First-principles data

crystal, space group, system, method, remark, result
NbSiC2, P3m1, +0.75% uniaxial strain along [1-100], CHGNet 0.3.0 (machine-learned potential), -, average volume per atom 12.3 Å³/atom
TaSSe, "P-3m1, no. 164", "P-3m1 chemical order, 10% hetero-pairs", RPBE, doubtful: it includes the strain energy of another functional's geometry, ΔE vs. P63mc order -1.944 meV atom⁻¹
RuIr, "R-3m, no. 166", -, DFT (PBEsol), -, density of states N(E) averaged over approximately E_F ± 0.2 eV 0.891 states/eV per atom; average v_F 7.050 10⁵ m/s
ordered VS0.5Se0.5Te, "Cm, no. 8", -, DFT-LDA, -, density of states N(E) averaged over approximately E_F ± 0.4 eV 0.713 states/eV per atom; spin polarization near the Fermi level -13.67 %; maximum atom-resolved spin moment 0.706 μ_B